Relaxed structures from a DFT study of these cases:
- Ti on Al's site with added H near the interface of amorphous Al2O3 on amorphous InGaZnO4
- Ti on Al's site near the interface of amorphous Al2O3 on amorphous InGaZnO4

They can include metastable forms and reference structures, such as a clean host or a free molecule. Learned potentials proposed many of the starting structures, and made any amorphous part.

A periodic cell (Al51Ga20HIn20O158TiZn20, charge +2), relaxed in HSE06:
271
Lattice="11 0 0 0 11 0 0 0 25.6374" pbc="T T T"
O 7.564 9.475 0.229
O 0.25 9.917 0.235
Ga 8.29 3.76 0.31
In 2.578 3.96 0.505
O 5.668 7.199 0.618
Zn 6.919 0.244 0.671
Zn 3.533 0.56 0.676
In 9.396 9.085 1.047
Ga 5.677 5.32 1.059
O 8.97 5.335 1.075
In 3.56 7.526 1.071
O 1.382 7.723 1.126
O 5.846 3.243 1.169
In 10.945 6.141 1.151
O 3.827 5.403 1.307
O 9.079 2.688 1.613
Zn 10.989 2.9 1.627
O 3.322 9.845 1.619
O 0.392 0.967 1.734
O 3.069 2.217 1.659
Zn 1.444 9.657 1.825
O 0.916 4.49 2.195
O 5.821 0.311 2.352
O 9.653 7.549 2.517
O 8.787 10.59 2.469
Ga 5.79 2.136 2.565
O 6.367 5.593 2.846
Zn 8.433 5.822 2.92
Ga 10.352 0.306 3.076
O 4.269 7.725 3.076
Ga 2.845 2.034 3.455
Zn 8.848 2.882 3.511
O 0.397 9.743 3.498
In 4.239 9.902 3.498
O 1.05 6.723 3.74
O 7.14 2.111 3.829
O 4.597 2.701 3.891
Ga 10.737 7.993 3.948
Zn 4.975 4.708 3.953
Ga 1.342 4.884 3.984
In 7.348 10.934 4.1
O 2.914 0.392 4.233
O 9.322 4.57 4.251
Zn 2.866 7.135 4.27
In 5.999 7.354 4.256
O 1.638 3.028 4.365
O 5.997 9.412 4.438
O 10.106 1.471 4.482
O 3.207 5.204 4.599
O 7.884 6.922 4.958
O 2.943 8.847 5.143
Zn 1.574 10.191 5.052
Ga 5.76 2.457 5.471
O 6.172 4.276 5.521
O 8.716 10.081 5.459
Zn 0.167 2.945 5.669
O 10.611 8.146 5.747
O 6.619 0.931 5.948
O 0.868 4.919 5.935
In 8.257 5.042 5.923
O 5.066 6.872 6.115
In 9.754 0.532 6.441
In 2.816 4.095 6.413
In 8.614 8.242 6.494
O 4.206 2.409 6.604
Zn 0.264 6.569 6.711
O 0.772 10.742 6.747
In 3.869 8.317 6.923
Zn 2.84 0.964 7.042
O 9.811 2.583 7.064
O 1.571 2.531 7.183
Zn 5.675 5.407 7.312
O 9.358 6.359 7.343
O 4.193 10.415 7.289
O 1.709 7.72 7.628
In 6.398 10.848 7.651
O 7.475 4.427 7.759
O 7.084 8.857 7.789
Ga 0.801 9.33 7.945
O 8.479 0.43 8.146
O 4.035 4.553 8.089
In 8.133 2.566 8.464
Ga 4.462 2.715 8.547
O 6.132 1.894 8.655
In 0.278 3.008 8.763
O 10.173 9.101 8.816
Zn 8.552 5.583 8.98
O 4.217 8.333 9.017
O 3.375 1.181 9.098
O 6 6.134 9.229
Ga 3.905 10.231 9.178
O 1.998 9.801 9.346
O 9.479 3.849 9.607
Zn 2.225 7.621 9.57
In 6.327 8.164 9.593
O 10.973 1.191 9.735
O 5.713 10.387 9.817
O 1.662 3.881 10.035
In 9.419 10.891 9.97
Zn 1.718 0.561 10.11
Ga 4.654 5.295 10.152
O 8.348 7.091 10.295
Ga 10.02 7.944 10.33
O 4.559 3.434 10.363
O 0.494 6.911 10.444
Zn 6.194 1.278 10.536
O 8.146 1.493 10.585
O 3.203 6.401 10.694
Ga 2.932 3.036 11.17
O 9.79 9.423 11.482
In 9.23 2.916 11.57
In 1.196 5.284 11.578
O 2.292 1.417 11.723
Zn 7.388 6.143 11.848
O 3.415 9.345 11.778
O 5.405 5.878 11.912
Ga 4.24 7.474 11.877
O 5.898 8.462 11.921
O 5.289 1.203 12.203
Zn 5.058 10.321 12.214
O 0.011 3.418 12.346
O 8.156 4.486 12.379
O 2.808 4.247 12.536
O 10.245 0.815 12.841
H 8.613 8.131 12.876
Ga 0.977 1.504 12.965
Ga 10.637 9.936 13.126
O 8.05 7.502 13.347
Ga 2.45 9.097 13.322
Zn 4.382 4.878 13.371
O 0.704 8.348 13.373
O 0.416 5.613 13.531
O 3.424 7.372 13.497
Ga 5.936 1.967 13.692
O 7.807 2.117 13.788
Ga 6.493 8.415 13.763
O 1.408 10.727 13.832
O 5.879 3.778 13.958
Al 7.741 3.965 14.005
Al 0.047 3.993 14.123
O 6.191 10.172 14.078
O 1.021 2.537 14.401
Al 0.633 7.001 14.513
O 9.502 9.933 14.578
In 9.257 1.046 14.864
O 9.4 3.849 14.866
O 7.375 5.5 14.992
O 3.112 9.245 15.102
O 4.107 5.664 15.341
Al 3.637 7.485 15.33
O 5.715 7.581 15.277
O 5.306 1.443 15.388
O 10.195 7.238 15.538
O 1.948 6.738 15.613
Al 1.916 10.424 15.642
Al 6.141 10.909 15.684
O 3.058 3.395 15.881
Al 5.77 5.656 15.866
Ti 8.57 6.442 16.007
Al 9.845 8.979 16.006
Al 1.413 2.512 16.128
O 0.635 4.272 16.064
Al 2.429 5.045 16.078
O 7.786 0.262 16.246
O 2.231 0.973 16.309
O 10.508 1.854 16.441
Al 4.57 2.731 16.444
O 8.203 8.283 16.377
O 0.461 9.642 16.374
Al 9.821 3.525 16.676
O 5.728 4.089 16.813
O 5.498 9.73 16.809
Al 6.5 8.236 16.948
O 8.065 2.755 17.234
O 8.912 5.098 17.189
O 6.762 6.393 17.29
O 3.929 7.633 17.289
Al 7.26 4.225 17.672
O 2.705 10.135 17.698
Al 7.875 1.1 17.803
O 2.482 5.221 17.844
Al 4.162 9.283 17.867
O 4.271 1.902 17.951
O 1.511 2.571 18.063
Al 0.97 9.565 18.106
Al 2.611 1.016 18.169
Al 2.728 6.859 18.376
O 10.288 3.494 18.501
O 1.361 7.918 18.555
O 10.196 9.078 18.594
O 6.458 0.503 18.659
Al 10.872 1.779 18.698
Al 1.151 4.299 18.666
O 6.727 8.46 18.711
O 0.863 0.205 18.834
O 9.317 0.791 18.76
O 0.096 5.72 18.899
Al 7.214 6.768 19.172
O 7.474 4.726 19.334
Al 9.458 5.019 19.282
O 8.944 6.805 19.32
Al 10.697 7.418 19.295
Al 5.089 1.475 19.5
O 4.539 9.313 19.635
Al 9.474 10.285 19.677
Al 6.36 9.94 19.817
O 3.318 0.844 19.902
O 3.458 6.718 19.97
O 5.935 6.355 20.327
O 1.875 4.239 20.355
O 0.447 1.918 20.461
O 5.976 2.784 20.451
O 7.98 10.151 20.506
Al 0.968 0.193 20.736
Al 6.12 4.601 20.822
Al 4.844 7.739 20.764
O 2.03 9.734 20.838
O 5.553 0.327 20.892
O 9.769 4.684 20.984
O 0.098 7.449 21.016
Al 3.729 10.417 20.976
Al 2.941 5.465 21.092
O 10.428 10.385 21.101
O 6.209 8.753 21.44
Al 1.297 2.997 21.498
O 4.366 4.552 21.649
Al 6.59 1.646 21.829
Al 1.64 8.171 21.789
Al 0.059 5.771 21.857
O 3.611 8.29 21.998
Al 7.581 9.609 22.145
O 1.83 6.293 22.176
O 8.244 2.347 22.259
O 7.168 4.859 22.308
Al 8.845 4.198 22.424
O 0.995 0.467 22.537
O 2.684 2.449 22.51
O 0.466 3.999 22.654
O 3.849 10.93 22.767
Al 4.133 3.352 22.934
Al 10.593 10.246 22.887
O 6.978 0.1 23.001
O 9.05 9.077 22.994
O 5.594 2.378 23.131
O 9.77 5.938 23.105
Al 2.457 0.85 23.319
O 0.75 8.86 23.279
O 5.02 6.474 23.54
Al 4.138 7.94 23.632
Al 6.56 5.778 23.71
Al 5.339 10.854 23.739
Al 9.269 7.465 23.772
Al 8.697 1.731 23.875
O 9.986 0.537 24.181
O 9.311 3.544 24.2
O 7.567 7.176 24.188
O 5.361 9.145 24.235
Al 0.098 3.933 24.341
O 4.056 3.479 24.693
O 2.824 8.068 24.767
O 2.129 0.534 24.973
Al 5.71 2.651 25.026
Al 1.033 8.404 25.016
O 6.68 4.627 25.094
O 5.19 0.819 25.235
O 7.496 1.968 25.179
O 0.997 5.134 25.23
O 10.261 7.667 25.23
Al 6.547 8.235 25.189
O 0.568 2.572 25.342
Al 0.424 0.748 25.503

A periodic cell (Al51Ga20HIn20O158TiZn20), relaxed in HSE06:
271
Lattice="11 0 0 0 11 0 0 0 25.6374" pbc="T T T"
O 7.573 9.472 0.244
O 0.251 9.899 0.222
Ga 8.278 3.742 0.282
In 2.582 3.959 0.492
Zn 6.831 0.229 0.566
O 5.695 7.193 0.628
Zn 3.578 0.533 0.664
O 8.98 5.32 1.029
Ga 5.684 5.314 1.08
In 10.952 6.12 1.123
In 3.58 7.534 1.06
O 1.385 7.692 1.091
In 9.399 9.071 1.1
O 5.855 3.237 1.165
O 3.83 5.413 1.293
O 3.34 9.761 1.547
O 3.057 2.213 1.611
O 9.038 2.683 1.604
Zn 10.954 2.869 1.602
O 0.382 0.944 1.711
Zn 1.468 9.626 1.802
O 5.612 0.326 2.119
O 0.895 4.454 2.183
Ga 5.822 2.078 2.541
O 9.695 7.491 2.537
O 8.873 10.471 2.647
O 6.407 5.59 2.866
Zn 8.456 5.747 2.88
Ga 10.442 0.284 3.128
O 4.383 7.739 3.084
Ga 2.908 1.997 3.409
In 4.397 9.913 3.38
Zn 8.831 2.811 3.525
O 0.477 9.697 3.505
O 1.157 6.705 3.705
O 7.149 1.923 3.819
O 4.649 2.664 3.875
Ga 1.387 4.852 3.949
Zn 5.06 4.679 4.015
Ga 10.814 7.935 3.954
O 2.98 0.314 4.089
O 9.233 4.534 4.242
Zn 2.973 7.118 4.281
In 6.104 7.392 4.314
O 6.177 9.466 4.34
O 10.103 1.49 4.449
O 1.72 2.976 4.36
In 7.642 10.91 4.413
O 3.253 5.17 4.555
Zn 1.707 10.126 5.01
O 7.944 6.974 5.119
O 3.081 8.807 5.184
Ga 5.768 2.348 5.495
O 6.221 4.158 5.547
Zn 0.119 2.795 5.612
O 0.838 4.819 5.84
O 10.724 8.062 5.752
O 8.925 10.148 5.873
In 8.254 5.042 5.96
O 6.713 0.911 6.094
O 5.144 6.817 6.135
In 2.799 3.944 6.283
O 4.167 2.243 6.542
Zn 0.353 6.465 6.693
In 8.788 8.218 6.723
O 1.008 10.654 6.769
In 3.973 8.264 6.977
In 9.97 0.412 7.113
Zn 2.796 0.851 7.093
O 1.51 2.467 7.143
O 9.759 2.517 7.135
Zn 5.646 5.357 7.403
O 9.473 6.251 7.389
O 4.28 10.357 7.374
O 1.855 7.564 7.631
O 7.473 4.457 7.82
In 6.458 10.818 7.816
O 3.974 4.446 7.935
O 7.094 8.795 7.894
Ga 0.933 9.158 7.881
Ga 4.406 2.692 8.488
O 10.23 8.904 8.548
O 8.421 0.39 8.555
In 8.081 2.587 8.565
O 6.073 1.897 8.666
In 0.279 3.034 8.733
Zn 8.602 5.565 9.03
O 3.325 1.172 9.101
O 4.26 8.291 9.09
Ga 3.921 10.192 9.241
O 10.931 0.988 9.287
O 5.943 6.067 9.328
O 2.025 9.723 9.344
O 9.542 3.87 9.64
Zn 2.314 7.588 9.625
In 6.341 8.1 9.696
Zn 1.63 0.501 10.018
O 5.666 10.412 9.965
O 1.575 3.85 10.1
Ga 10.038 7.995 10.187
O 4.524 3.411 10.34
O 8.386 7.08 10.306
Ga 4.753 5.258 10.439
In 9.382 0.281 10.528
O 0.55 7.021 10.521
Zn 6.067 1.441 10.599
O 7.987 1.852 10.699
O 3.232 6.368 10.812
Ga 2.883 2.964 11.133
O 9.759 9.419 11.417
O 2.107 1.391 11.632
In 9.295 3.198 11.678
In 1.322 5.388 11.656
O 3.385 9.282 11.825
Ga 4.235 7.479 12.044
O 5.937 8.431 12.005
O 5.42 5.91 12.105
Zn 7.574 6.322 12.078
O 5.096 1.196 12.217
Zn 5.048 10.288 12.187
O 10.177 1.268 12.332
O 7.934 4.509 12.438
O 2.847 4.17 12.489
O 10.764 4.337 12.53
Ga 0.925 1.271 13.011
Ga 9.828 8.926 13.234
Ga 2.284 9.088 13.319
O 8.318 7.759 13.392
Zn 4.318 4.825 13.465
O 0.53 8.147 13.504
O 3.227 7.375 13.559
Ga 5.82 1.891 13.705
O 7.669 2.039 13.774
Ga 6.681 8.501 13.82
O 1.447 10.722 13.841
O 5.755 3.688 14.036
Al 7.603 3.908 14.059
O 6.261 10.248 14.068
O 0.757 2.488 14.336
Al 10.977 4.136 14.303
O 1.224 5.445 14.309
H 9.653 5.864 14.534
O 9.556 10.055 14.655
In 9.222 1.161 14.874
O 9.294 3.548 14.888
Al 0.714 7.028 14.886
O 7.319 5.475 14.973
O 3.144 9.324 15.063
O 5.707 7.626 15.216
O 4.074 5.73 15.302
O 5.229 1.418 15.424
Al 3.687 7.597 15.356
Al 1.943 10.493 15.591
Al 6.168 10.947 15.693
O 2.952 3.427 15.765
Al 5.747 5.703 15.845
Ti 8.705 6.473 15.85
Al 2.359 5.121 15.887
O 10.347 7.441 15.919
O 2.051 7.019 16.022
Al 1.312 2.505 16.103
O 0.437 4.155 16.234
O 7.799 0.314 16.282
O 2.243 1.033 16.276
O 8.14 8.317 16.251
Al 9.821 9.141 16.278
Al 4.487 2.79 16.384
O 0.51 9.79 16.372
O 10.468 1.784 16.568
Al 9.728 3.478 16.742
O 5.659 4.124 16.779
O 5.53 9.762 16.79
Al 6.481 8.221 16.924
O 8.88 5.121 17.128
O 7.985 2.809 17.289
O 6.659 6.394 17.319
O 4.059 7.703 17.296
Al 7.204 4.344 17.611
O 2.451 5.2 17.719
O 2.753 10.211 17.713
Al 7.838 1.155 17.833
O 4.242 1.993 17.93
Al 4.206 9.347 17.861
Al 2.617 1.084 18.14
O 1.481 2.561 18.06
Al 2.659 6.895 18.134
Al 1.027 9.63 18.055
O 10.09 9.137 18.383
O 10.227 3.493 18.549
Al 1.105 4.317 18.529
O 1.326 7.991 18.543
O 6.413 0.53 18.654
Al 10.84 1.782 18.67
O 6.72 8.5 18.695
O 0.828 0.2 18.847
O 9.264 0.827 18.804
O 0.064 5.748 18.814
Al 7.18 6.79 19.129
Al 9.425 5.051 19.223
Al 10.668 7.44 19.195
O 7.44 4.783 19.306
O 8.92 6.849 19.276
Al 5.073 1.54 19.467
O 4.534 9.374 19.632
Al 9.454 10.289 19.626
O 3.405 6.756 19.811
Al 6.347 9.97 19.804
O 3.312 0.912 19.878
O 1.832 4.252 20.259
O 5.909 6.402 20.317
O 5.967 2.832 20.422
O 0.42 1.905 20.463
O 7.973 10.15 20.487
Al 0.943 0.192 20.723
Al 4.784 7.765 20.678
Al 6.104 4.647 20.783
O 2.052 9.763 20.831
O 5.539 0.387 20.884
O 9.733 4.74 20.94
Al 2.902 5.501 20.937
O 0.063 7.491 20.932
Al 3.726 10.496 20.926
O 10.427 10.325 21.051
Al 1.283 3.033 21.429
O 6.158 8.795 21.429
O 4.318 4.598 21.58
Al 1.629 8.167 21.722
Al 6.569 1.695 21.799
Al 0.021 5.807 21.781
O 3.581 8.201 21.969
O 1.788 6.286 22.067
Al 7.559 9.615 22.118
O 8.237 2.358 22.225
O 7.16 4.879 22.281
Al 8.842 4.211 22.384
O 0.971 0.434 22.532
O 2.658 2.465 22.477
O 0.424 3.997 22.604
O 3.821 10.927 22.726
Al 4.099 3.408 22.887
Al 10.575 10.219 22.855
O 6.966 0.113 22.976
O 9.023 9.076 22.974
O 5.586 2.464 23.082
O 9.772 5.962 23.075
O 0.723 8.82 23.246
Al 2.436 0.861 23.295
O 5.011 6.438 23.591
Al 4.129 7.903 23.601
Al 6.562 5.769 23.704
Al 5.318 10.827 23.67
Al 8.686 1.725 23.837
Al 9.265 7.474 23.762
O 9.963 0.517 24.153
O 9.296 3.547 24.167
O 7.565 7.173 24.18
O 5.357 9.129 24.214
Al 0.09 3.914 24.297
O 4.037 3.506 24.657
O 2.818 8.05 24.737
O 2.135 0.536 24.957
Al 5.695 2.68 24.98
Al 1.028 8.386 24.99
O 5.159 0.843 25.116
O 7.479 1.964 25.138
O 6.676 4.613 25.082
O 0.997 5.103 25.203
O 10.242 7.668 25.232
Al 6.55 8.231 25.183
O 0.524 2.548 25.311
Al 0.423 0.726 25.481

A periodic cell (Al51Ga20HIn20O158TiZn20), relaxed in HSE06:
271
Lattice="11 0 0 0 11 0 0 0 25.6374" pbc="T T T"
O 7.574 9.464 0.207
O 0.258 9.901 0.215
Ga 8.298 3.754 0.301
In 2.579 3.946 0.483
Zn 6.904 0.227 0.637
O 5.693 7.196 0.635
Zn 3.537 0.541 0.652
In 3.569 7.517 1.05
In 9.401 9.066 1.041
Ga 5.68 5.31 1.062
O 8.975 5.324 1.083
In 10.949 6.127 1.145
O 1.382 7.704 1.099
O 5.831 3.219 1.162
O 3.828 5.398 1.268
O 3.049 2.201 1.627
O 9.074 2.678 1.606
Zn 10.984 2.873 1.608
O 3.331 9.805 1.568
O 0.381 0.943 1.715
Zn 1.453 9.635 1.811
O 0.914 4.46 2.175
O 5.803 0.278 2.304
O 9.652 7.527 2.513
O 8.806 10.55 2.479
Ga 5.809 2.097 2.554
O 6.367 5.558 2.851
Zn 8.435 5.791 2.94
Ga 10.371 0.276 3.083
O 4.279 7.695 3.061
Ga 2.843 2.006 3.426
Zn 8.849 2.843 3.516
O 0.411 9.708 3.486
In 4.265 9.868 3.451
O 1.059 6.7 3.692
O 7.16 2.033 3.805
O 4.599 2.648 3.87
Ga 10.744 7.961 3.945
Zn 4.997 4.656 3.98
Ga 1.346 4.857 3.96
O 2.895 0.329 4.117
In 7.381 10.891 4.122
O 9.295 4.533 4.265
Zn 2.876 7.101 4.256
In 5.999 7.315 4.279
O 1.641 2.991 4.359
O 6.024 9.371 4.384
O 10.112 1.437 4.484
O 3.209 5.165 4.553
O 7.88 6.88 4.994
Zn 1.605 10.161 5.04
O 2.962 8.808 5.128
Ga 5.699 2.382 5.497
O 6.171 4.183 5.522
O 8.739 10.056 5.504
Zn 0.121 2.943 5.669
O 10.609 8.09 5.737
O 6.564 0.851 5.928
O 0.851 4.9 5.879
In 8.235 4.987 5.959
O 5.05 6.827 6.121
In 2.782 4.018 6.359
In 9.763 0.522 6.496
O 4.131 2.304 6.571
In 8.632 8.207 6.551
Zn 0.266 6.528 6.726
O 0.806 10.711 6.733
In 3.851 8.277 6.936
O 9.723 2.589 7.033
Zn 2.74 0.927 7.115
O 1.486 2.521 7.182
O 4.149 10.377 7.291
Zn 5.626 5.39 7.391
O 9.373 6.3 7.372
O 1.708 7.683 7.633
In 6.377 10.801 7.665
O 7.423 4.425 7.792
O 7.057 8.793 7.806
O 3.983 4.481 7.98
Ga 0.805 9.3 7.951
O 8.441 0.402 8.159
In 8.088 2.544 8.512
Ga 4.42 2.711 8.54
O 6.082 1.87 8.638
O 10.142 9.063 8.733
In 0.242 3.019 8.808
Zn 8.538 5.518 9.028
O 4.194 8.309 9.022
O 3.339 1.164 9.107
Ga 3.887 10.209 9.18
O 5.926 6.099 9.29
O 1.984 9.77 9.353
O 10.96 1.093 9.549
O 9.437 3.79 9.633
Zn 2.253 7.585 9.602
In 6.293 8.127 9.646
O 5.702 10.357 9.777
O 1.632 3.905 10.036
In 9.372 10.915 10.016
Zn 1.666 0.512 10.132
Ga 9.99 7.911 10.236
O 8.333 7.044 10.281
O 4.522 3.432 10.351
Ga 4.721 5.284 10.4
Zn 6.141 1.221 10.543
O 0.502 6.945 10.474
O 8.085 1.5 10.579
O 3.232 6.412 10.775
Ga 2.868 3.022 11.155
O 9.709 9.378 11.391
O 2.155 1.435 11.7
In 9.199 2.859 11.713
In 1.21 5.338 11.674
O 3.35 9.318 11.844
Zn 7.558 6.258 12.037
Ga 4.216 7.497 12.005
O 5.884 8.478 11.97
O 5.443 5.926 12.062
O 5.179 1.169 12.182
O 10.863 3.825 12.325
O 8.038 4.461 12.394
Zn 4.953 10.295 12.379
O 2.856 4.238 12.493
O 10.127 1.119 12.757
Ga 0.944 1.278 13.058
Ga 9.783 8.98 13.209
O 8.287 7.769 13.33
Ga 2.264 9.083 13.345
Zn 4.34 4.867 13.453
O 3.254 7.359 13.539
O 0.511 8.252 13.483
Ga 5.856 1.937 13.664
O 7.703 2.09 13.729
O 0.795 5.577 13.793
Ga 6.652 8.463 13.778
O 1.555 10.755 13.886
O 5.785 3.724 14.001
Al 7.658 3.938 14.031
Al 0.027 4.02 14.115
O 6.222 10.21 14.072
O 0.968 2.527 14.356
H 9.499 5.987 14.479
O 9.552 10.004 14.692
In 9.298 1.128 14.775
Al 0.639 6.995 14.752
O 9.387 3.603 14.852
O 7.343 5.45 14.991
O 3.126 9.252 15.114
O 5.732 7.606 15.229
O 4.108 5.702 15.343
Al 3.649 7.526 15.344
O 5.277 1.423 15.386
Al 1.984 10.492 15.621
Al 6.192 10.941 15.68
O 3.052 3.426 15.835
O 1.999 6.821 15.831
Al 5.785 5.692 15.854
Ti 8.721 6.492 15.862
O 10.378 7.42 15.91
Al 1.405 2.528 16.1
O 0.62 4.262 16.124
Al 2.434 5.07 16.075
O 7.823 0.348 16.228
O 2.302 1.032 16.312
O 8.179 8.333 16.277
Al 9.87 9.118 16.258
Al 4.58 2.767 16.398
O 0.538 9.797 16.395
O 10.564 1.848 16.537
Al 9.819 3.526 16.684
O 5.723 4.109 16.794
O 5.553 9.754 16.795
Al 6.529 8.226 16.912
O 8.944 5.129 17.144
O 8.07 2.818 17.265
O 6.688 6.397 17.328
O 3.986 7.678 17.305
Al 7.276 4.337 17.6
O 2.788 10.209 17.741
Al 7.891 1.163 17.786
O 4.313 1.968 17.937
O 2.518 5.216 17.853
Al 4.225 9.321 17.854
O 1.552 2.59 18.074
Al 1.061 9.63 18.07
Al 2.671 1.086 18.15
Al 2.718 6.891 18.3
O 10.145 9.128 18.422
O 10.315 3.522 18.511
Al 10.891 1.791 18.616
Al 1.148 4.313 18.622
O 1.369 7.985 18.554
O 6.483 0.536 18.651
O 6.747 8.496 18.695
O 0.871 0.214 18.844
O 9.318 0.825 18.758
O 0.118 5.759 18.866
Al 7.212 6.786 19.125
Al 9.465 5.057 19.208
Al 10.696 7.451 19.213
O 7.477 4.772 19.305
O 8.951 6.848 19.285
Al 5.13 1.529 19.472
O 4.569 9.359 19.637
Al 9.487 10.304 19.62
Al 6.388 9.971 19.787
O 3.358 0.917 19.893
O 3.451 6.756 19.921
O 1.861 4.261 20.336
O 5.95 6.397 20.328
O 0.442 1.921 20.444
O 6.001 2.823 20.448
O 8.007 10.16 20.488
Al 0.968 0.209 20.711
Al 4.843 7.773 20.724
Al 6.152 4.639 20.782
O 2.078 9.777 20.842
O 5.584 0.37 20.881
O 9.762 4.731 20.931
Al 3.763 10.492 20.933
Al 2.941 5.491 21.033
O 0.103 7.497 20.951
O 10.453 10.342 21.05
O 6.205 8.788 21.445
Al 1.286 3.015 21.462
O 4.365 4.584 21.624
Al 1.658 8.183 21.742
Al 6.602 1.68 21.811
Al 0.047 5.808 21.779
O 3.612 8.239 21.991
O 1.81 6.297 22.125
Al 7.592 9.627 22.119
O 8.264 2.358 22.244
O 7.187 4.867 22.294
Al 8.879 4.215 22.387
O 0.983 0.464 22.523
O 2.674 2.464 22.494
O 0.417 3.984 22.622
O 3.86 10.945 22.741
Al 10.6 10.234 22.848
Al 4.133 3.372 22.901
O 6.994 0.113 22.994
O 9.054 9.081 22.973
O 5.603 2.406 23.113
O 9.782 5.957 23.062
Al 2.454 0.856 23.289
O 0.754 8.849 23.252
O 5.034 6.457 23.599
Al 4.144 7.919 23.617
Al 6.578 5.762 23.706
Al 9.276 7.47 23.748
Al 5.348 10.843 23.708
Al 8.697 1.73 23.858
O 9.983 0.528 24.162
O 9.307 3.554 24.197
O 7.581 7.166 24.18
O 5.36 9.137 24.226
Al 0.097 3.92 24.316
O 4.053 3.477 24.668
O 2.825 8.053 24.747
O 2.131 0.527 24.946
Al 5.708 2.65 25.008
Al 1.035 8.39 24.99
O 6.688 4.616 25.098
O 5.187 0.814 25.199
O 7.497 1.962 25.165
O 0.995 5.118 25.213
O 10.261 7.658 25.213
Al 6.549 8.22 25.175
O 0.56 2.556 25.32
Al 0.423 0.73 25.479
